DFT results

With PBEsol, we obtain for Sn2SrBa2Sb4 in C2/m a density of states N(E) averaged over approximately EF ± 0.4 eV of 0.373 states/eV per atom.
Calculations on Zr2Pt2GaAl in P-6m2 with PBEsol yield a density of states N(E) averaged over approximately EF ± 0.4 eV of 0.613 states/eV per atom.
Calculations on a neutral gold vacancy (site 3 of 3) in Zn3AgAu4Sr2 in P-4m2 (simulation box of 30 atoms) with r²SCAN yield a density of states N(E) averaged over approximately EF ± 0.4 eV of 0.382 states/eV per atom.
With PBEsol, we obtain for neutral helium in an interstitial position in RhWNb14 in Cmmm (simulation box of 32 atoms) a density of states N(E) averaged over approximately EF ± 0.4 eV of 0.939 states/eV per atom.
With r²SCAN, we obtain for a neutral B interstitial in Cr4BiSe8 in R-3m (26-atom cell) a density of states N(E) averaged over approximately EF ± 0.4 eV of 0.256 states/eV per atom, a spin polarization around the Fermi energy of 57.71 %, a net spin magnetization integrated over the cell of 23.36 μB and a highest spin magnetic moment among all atomic sites of 3.248 μB.
Calculations on Hf substituting for Nb (site 1 of 2) in TiNb3Mo4 in Pmmm (16.7% Hf) with r²SCAN (remark: doubtful) yield a density of states N(E) averaged over approximately EF ± 0.4 eV of 0.998 states/eV per atom.
With PBEsol, we obtain for a calcium dopant on a magnesium site in Ni2Sc3Mg in P4/mmm (11.1% Ca-doped) a density of states N(E) averaged over approximately EF ± 0.4 eV of 0.797 states/eV per atom.
Calculations on Cu3Rh3Ir in P63/m with vdW-DF3-opt2 yield a density of states N(E) averaged over approximately EF ± 0.4 eV of 1.050 states/eV per atom.
With r²SCAN+SOC, we obtain for a selenium dopant on an arsenic site in ordered InP0.5As0.5 in P4/mmm (1-in-8 replacement) a density of states N(E) averaged over approximately EF ± 0.4 eV of 0.443 states/eV per atom.
Calculations on a neutral zirconium vacancy in Co3IrZr2 in R-3m (simulation box of 24 atoms) with EV93 yield a density of states N(E) averaged over approximately EF ± 0.4 eV of 1.162 states/eV per atom, a spin polarization around the Fermi energy of -30.61 %, a net spin magnetization integrated over the cell of 10.41 μB and a highest spin magnetic moment among all atomic sites of 1.160 μB.
With PBEsol, we obtain for a neutral gold-on-silver antisite defect (site 3 of 3) in Zn6Ag5Au in P-1 (simulation box of 24 atoms) (remark: doubtful: the k-mesh, or the interpolation on it, may be too coarse) a density of states N(E) averaged over approximately EF ± 0.4 eV of 0.236 states/eV per atom.
With PBEsol, we obtain for a neutral gallium-on-indium antisite defect (next to 1 N) in ordered In1.5Ga1.5N2As in Cm (simulation box of 36 atoms) a density of states N(E) averaged over approximately EF ± 0.4 eV of 0.084 states/eV per atom.